ordered LiGa0.5Al0.5Si2As4 (P-4, #81) by HSE06 hybrid DFT -> computed energy gap 1.44 eV